DFT results

BaH2Te2O8 (P2_1/c, monoclinic)
functional: r²SCAN
average QTAIM atomic volume of Ba: 25.2 Å³
average QTAIM atomic volume of H: 1.6 Å³
average QTAIM atomic volume of Te: 8.9 Å³
average QTAIM atomic volume of O: 15.5 Å³